Calculated properties

hexafluorobutadiene adsorbed on amorphous HfO2 with 6.7 F per nm², molecular adsorbate, areal density 0.84 nm⁻² / r2SCAN+rVV10 (remark: one small patch, and a learned potential made the glass; the surface is metastable, as it has a lower form) / surface preparation energy (distortion to the adsorption geometry) 0.15 eV / adsorbate contribution to the deformation energy 0.14 eV / adsorbate-surface interaction energy E_int at the adsorbed geometry -1.25 eV / E_c^nl contribution to E_ads -0.42 eV
RuCp2 adsorbed on bare α-Al2O3(1-102), molecular adsorbate, areal density 0.82 nm⁻² / r2SCAN+rVV10 / surface preparation energy (distortion to the adsorption geometry) 0.05 eV / adsorbate contribution to the deformation energy 0.04 eV / adsorbate-surface interaction energy E_int at the adsorbed geometry -0.88 eV / E_c^nl contribution to E_ads -0.49 eV